Computed values

[DFT (r2SCAN)] interstitial Ru in amorphous La₂Hf₂O₇, in the -1 charge state, mean over the most stable site of each cell (remark: this method missed its lab check; a learned potential made the glass): shortest interatomic distance from Ru = 2.05 Å
[DFT (r2SCAN)] interstitial Ru in amorphous TeO₂, in the 0 charge state, mean over the most stable site of each cell (remark: this method missed its lab check; a learned potential made the glass): shortest interatomic distance from Ru = 2.04 Å